AgInGa4 [C2/m] by r2SCAN → intensity reflection coefficient at 450 nm 83 %, intensity reflection coefficient at 550 nm 83 %, intensity reflection coefficient at 633 nm 82 %, intensity reflection coefficient at 650 nm 82 %
AlPtY4 [No. 216] by r2SCAN → intensity reflection coefficient at 450 nm 57 %, intensity reflection coefficient at 550 nm 56 %, intensity reflection coefficient at 633 nm 51 %, intensity reflection coefficient at 650 nm 50 %
PtIrTi6 [No. 200] by r2SCAN → intensity reflection coefficient at 450 nm 51 %, intensity reflection coefficient at 550 nm 63 %, intensity reflection coefficient at 633 nm 65 %, intensity reflection coefficient at 650 nm 65 %
GeTe (germanium telluride) [No. 166] by r²SCAN+rVV10 → intensity reflection coefficient at 450 nm 54 %, intensity reflection coefficient at 550 nm 51 %, intensity reflection coefficient at 633 nm 47 %, intensity reflection coefficient at 650 nm 46 %
Pd6VZr [No. 123] by r2SCAN → intensity reflection coefficient at 450 nm 66 %, intensity reflection coefficient at 550 nm 63 %, intensity reflection coefficient at 633 nm 60 %, intensity reflection coefficient at 650 nm 60 %
AlGaNi4La2 [No. 164] by r2SCAN → intensity reflection coefficient at 450 nm 50 %, intensity reflection coefficient at 550 nm 54 %, intensity reflection coefficient at 633 nm 56 %, intensity reflection coefficient at 650 nm 55 %
NbLa3Sb5 [No. 193] by r²SCAN+rVV10 → intensity reflection coefficient at 450 nm 46 %, intensity reflection coefficient at 550 nm 49 %, intensity reflection coefficient at 633 nm 51 %, intensity reflection coefficient at 650 nm 52 %
Ga3Ho [No. 194] by r2SCAN → intensity reflection coefficient at 450 nm 70 %, intensity reflection coefficient at 550 nm 72 %, intensity reflection coefficient at 633 nm 73 %, intensity reflection coefficient at 650 nm 73 %
Sn2GaMg [No. 123] by r2SCAN → intensity reflection coefficient at 450 nm 82 %, intensity reflection coefficient at 550 nm 84 %, intensity reflection coefficient at 633 nm 85 %, intensity reflection coefficient at 650 nm 84 %
TaP3 [No. 44] by r2SCAN → intensity reflection coefficient at 450 nm 47 %, intensity reflection coefficient at 550 nm 41 %, intensity reflection coefficient at 633 nm 41 %, intensity reflection coefficient at 650 nm 41 %
HfTi4Ru [C2/m] by r2SCAN → intensity reflection coefficient at 450 nm 55 %, intensity reflection coefficient at 550 nm 57 %, intensity reflection coefficient at 633 nm 55 %, intensity reflection coefficient at 650 nm 55 %
PuNi [Cmcm] by r2SCAN → intensity reflection coefficient at 450 nm 59 %, intensity reflection coefficient at 550 nm 57 %, intensity reflection coefficient at 633 nm 58 %, intensity reflection coefficient at 650 nm 58 %